{"formula": "Mo2NiSi2", "sg": "C2/m", "xc": "r²SCAN", "calculated density [g/cc]": 7.698, "average distance from each atom to its closest neighbor [Å]": 2.309, "a-axis length [Å]": 9.683, "length of lattice vector b [Å]": 3.521, "unit-cell parameter c [Å]": 8.887, "angle β between the conventional lattice vectors a and c [degrees]": 119.1}
{"formula": "CuAl2-type Fe2B", "experiment": "density = 7.3 g/cm³ (tetragonal), a = 5.11 Å (tetragonal)", "xc": "r²SCAN", "calculated density [g/cc]": 7.413, "average distance from each atom to its closest neighbor [Å]": 2.154, "a-axis length [Å]": 5.090, "unit-cell parameter c [Å]": 4.236, "average distance from the Fe site to its 15 nearest neighbors [Å]": 2.503}
{"formula": "Fe2BiLaO6", "sg": "Pmn2_1", "xc": "r²SCAN", "calculated density [g/cc]": 7.566, "average distance from each atom to its closest neighbor [Å]": 2.089, "a-axis length [Å]": 7.860, "length of lattice vector b [Å]": 5.646, "unit-cell parameter c [Å]": 5.495, "average distance from the Fe site to its 6 nearest neighbors [Å]": 2.034}
{"formula": "ScInSeTe2", "sg": "R-3m", "case": "R-3m order with 33% unlike pairs", "xc": "r2SCAN+D3(BJ)", "calculated density [g/cc]": 5.677, "average distance from each atom to its closest neighbor [Å]": 2.840, "a-axis length [Å]": 4.085, "unit-cell parameter c [Å]": 59.98}
{"formula": "La2SbS", "sg": "Imma", "xc": "r²SCAN", "calculated density [g/cc]": 5.883, "average distance from each atom to its closest neighbor [Å]": 3.080, "a-axis length [Å]": 8.842, "length of lattice vector b [Å]": 12.49, "unit-cell parameter c [Å]": 8.823, "average distance from the S site to its 6 nearest neighbors [Å]": 3.082}
{"formula": "RhGa", "sg": "P213", "case": "+2% biaxial strain in the (001) plane", "xc": "r²SCAN", "calculated density [g/cc]": 9.998, "average distance from each atom to its closest neighbor [Å]": 2.510, "shortest Ga–neighbor distance in the first coordination shell [Å]": 2.510, "longest Ga bond length in the first coordination shell [Å]": 3.044, "out-of-plane strain normal to (001) [%]": -1.862}
{"formula": "Bi2Tl2Ca", "sg": "Cmcm", "xc": "PBEsol", "calculated density [g/cc]": 9.803, "average distance from each atom to its closest neighbor [Å]": 3.290, "a-axis length [Å]": 4.626, "length of lattice vector b [Å]": 27.34, "unit-cell parameter c [Å]": 4.644, "shortest interatomic distance involving Bi [Å]": 3.278}
{"formula": "BiScSeTe2", "sg": "R-3m", "xc": "r2SCAN+D3(BJ)", "calculated density [g/cc]": 6.446, "average distance from each atom to its closest neighbor [Å]": 2.939, "a-axis length [Å]": 4.143, "unit-cell parameter c [Å]": 61.15, "average distance from the Bi site to its 6 nearest neighbors [Å]": 3.038}
{"formula": "LiK2P", "sg": "Cmcm", "xc": "PBEsol", "calculated density [g/cc]": 1.730, "average distance from each atom to its closest neighbor [Å]": 2.846, "a-axis length [Å]": 9.789, "length of lattice vector b [Å]": 7.861, "unit-cell parameter c [Å]": 5.793, "average distance from the P site to its 2 nearest neighbors [Å]": 2.406}
{"formula": "Cr2CN", "sg": "Pmmn", "xc": "r²SCAN", "calculated density [g/cc]": 6.593, "average distance from each atom to its closest neighbor [Å]": 2.022}
{"formula": "AgLa3O6", "sg": "P2/m", "xc": "r²SCAN", "calculated density [g/cc]": 6.670, "average distance from each atom to its closest neighbor [Å]": 2.182, "a-axis length [Å]": 3.973, "length of lattice vector b [Å]": 5.751, "unit-cell parameter c [Å]": 6.974, "angle β between the conventional lattice vectors a and c [degrees]": 104.2}
{"formula": "Au2CdSiS3Se", "sg": "Cm", "xc": "r²SCAN", "calculated density [g/cc]": 6.378, "average distance from each atom to its closest neighbor [Å]": 2.265, "a-axis length [Å]": 8.182, "length of lattice vector b [Å]": 7.918, "unit-cell parameter c [Å]": 6.986, "angle β between the conventional lattice vectors a and c [degrees]": 125.3}
{"formula": "CdLiRb2F6", "sg": "Fm-3m", "case": "under biaxial strain of -1% in the (001) plane", "xc": "r²SCAN", "calculated density [g/cc]": 4.583, "average distance from each atom to its closest neighbor [Å]": 2.225, "shortest Rb–neighbor distance in the first coordination shell [Å]": 2.939, "longest Rb bond length in the first coordination shell [Å]": 2.969, "out-of-plane strain normal to (001) [%]": 1.028}
{"formula": "In2ZnCu2Se5", "sg": "Cm", "xc": "r²SCAN", "calculated density [g/cc]": 5.602, "average distance from each atom to its closest neighbor [Å]": 2.454, "a-axis length [Å]": 21.27, "length of lattice vector b [Å]": 4.104, "unit-cell parameter c [Å]": 5.762, "angle β between the conventional lattice vectors a and c [degrees]": 105.7}
{"formula": "YAgSe2", "sg": "P-421m", "experiment": "YAgSe2 (orthorhombic, AgErSe2 type, P212121): density = 5.79 g/cm³ (X-ray density)", "xc": "PBEsol", "calculated density [g/cc]": 6.273, "average distance from each atom to its closest neighbor [Å]": 2.716, "a-axis length [Å]": 6.624, "unit-cell parameter c [Å]": 4.280, "average distance from the Y site to its 6 nearest neighbors [Å]": 2.845}
{"formula": "Ba4Te3S", "sg": "Pm-3m", "xc": "r²SCAN", "calculated density [g/cc]": 4.814, "average distance from each atom to its closest neighbor [Å]": 3.464, "a-axis length [Å]": 6.928, "average distance from the Ba site to its 6 nearest neighbors [Å]": 3.464}
{"formula": "Zr2GeP3", "sg": "P-4m2", "xc": "r²SCAN", "calculated density [g/cc]": 5.538, "average distance from each atom to its closest neighbor [Å]": 2.642, "a-axis length [Å]": 3.587, "unit-cell parameter c [Å]": 8.110, "P-site bond distance averaged over the first neighbor shell [Å]": 2.839}
{"formula": "ZrNiZnSi2", "sg": "I-4m2", "xc": "r²SCAN", "calculated density [g/cc]": 6.293, "average distance from each atom to its closest neighbor [Å]": 2.429, "a-axis length [Å]": 3.732, "unit-cell parameter c [Å]": 10.29, "average distance from the Zn site to its 4 nearest neighbors [Å]": 2.351}
{"formula": "In2Co2Ir2FeMn", "sg": "I222", "xc": "r²SCAN", "calculated density [g/cc]": 11.98, "average distance from each atom to its closest neighbor [Å]": 2.621, "a-axis length [Å]": 6.149, "length of lattice vector b [Å]": 6.182, "unit-cell parameter c [Å]": 12.29}
{"formula": "Ni2Pt4RuMnFe4", "sg": "P4mm", "xc": "PBEsol", "calculated density [g/cc]": 13.73, "average distance from each atom to its closest neighbor [Å]": 2.579, "a-axis length [Å]": 2.666, "unit-cell parameter c [Å]": 21.73, "average distance from the Ru site to its 12 nearest neighbors [Å]": 2.646}
{"formula": "BaCa2Zn2CdSn", "sg": "R3m", "xc": "r²SCAN", "calculated density [g/cc]": 4.716, "average distance from each atom to its closest neighbor [Å]": 3.001, "a-axis length [Å]": 4.797, "unit-cell parameter c [Å]": 30.70, "average distance from the Sn site to its 3 nearest neighbors [Å]": 2.792}
{"formula": "TiSnZrS3Se3", "sg": "R3", "xc": "r2SCAN+D3(BJ)", "calculated density [g/cc]": 4.663, "average distance from each atom to its closest neighbor [Å]": 2.520, "a-axis length [Å]": 6.352, "unit-cell parameter c [Å]": 18.07, "average distance from the Sn site to its 6 nearest neighbors [Å]": 2.636}
{"formula": "Al2NiIr2MnNb2", "sg": "P-4m2", "xc": "PBEsol", "calculated density [g/cc]": 10.94, "average distance from each atom to its closest neighbor [Å]": 2.620, "a-axis length [Å]": 4.288, "unit-cell parameter c [Å]": 6.090, "average distance from the Nb site to its 8 nearest neighbors [Å]": 2.630}
{"formula": "Fe3CrTa4", "sg": "I4/mmm", "case": "ordered, space group I4/mmm, 50% unlike pairs", "xc": "PBEsol", "calculated density [g/cc]": 14.07, "average distance from each atom to its closest neighbor [Å]": 2.621, "a-axis length [Å]": 4.282, "unit-cell parameter c [Å]": 24.29}
{"formula": "Hg2Mg2SSe3", "sg": "P3m1", "xc": "HSE06", "calculated density [g/cc]": 5.525, "average distance from each atom to its closest neighbor [Å]": 2.566, "a-axis length [Å]": 4.256, "unit-cell parameter c [Å]": 13.77, "average distance from the Hg site to its 4 nearest neighbors [Å]": 2.631}
{"formula": "KO", "sg": "P6_3/mmc", "experiment": "KO (Cmce): density = 2.4 g/cm³", "xc": "PBEsol", "calculated density [g/cc]": 2.588, "average distance from each atom to its closest neighbor [Å]": 2.127, "a-axis length [Å]": 4.280, "unit-cell parameter c [Å]": 8.911, "average distance from the K site to its 6 nearest neighbors [Å]": 2.730}
{"formula": "Pd2Co5", "sg": "Immm", "case": "(110)-layered antiferromagnetic order", "xc": "PBEsol", "calculated density [g/cc]": 10.42, "average distance from each atom to its closest neighbor [Å]": 2.416}
{"formula": "CeAsSb", "sg": "P4/nmm", "xc": "PBEsol", "calculated density [g/cc]": 7.621, "average distance from each atom to its closest neighbor [Å]": 2.910, "a-axis length [Å]": 4.172, "unit-cell parameter c [Å]": 8.431, "average distance from the Ce site to its 9 nearest neighbors [Å]": 3.117}
{"formula": "GaNb3C2", "sg": "P6_3/mmc", "xc": "r²SCAN", "calculated density [g/cc]": 7.724, "average distance from each atom to its closest neighbor [Å]": 2.299, "a-axis length [Å]": 3.126, "unit-cell parameter c [Å]": 18.92, "Nb-site bond distance averaged over the first neighbor shell [Å]": 2.209}
{"formula": "BeAg2SiS4", "sg": "C2", "case": "C2 order", "xc": "HSE06", "calculated density [g/cc]": 4.034, "average distance from each atom to its closest neighbor [Å]": 2.172, "a-axis length [Å]": 7.984, "length of lattice vector b [Å]": 9.540, "unit-cell parameter c [Å]": 13.00, "angle β between the conventional lattice vectors a and c [degrees]": 108.0}
{"formula": "ZnCoNb2", "sg": "P4/mmm", "xc": "r²SCAN", "calculated density [g/cc]": 8.662, "average distance from each atom to its closest neighbor [Å]": 2.677, "a-axis length [Å]": 2.789, "unit-cell parameter c [Å]": 7.643, "average distance from the Nb site to its 14 nearest neighbors [Å]": 2.900}
{"formula": "CoNb2", "sg": "P-3m1", "xc": "r²SCAN", "calculated density [g/cc]": 8.633, "average distance from each atom to its closest neighbor [Å]": 2.677, "a-axis length [Å]": 4.467, "unit-cell parameter c [Å]": 5.449, "average distance from the Co site to its 8 nearest neighbors [Å]": 2.726}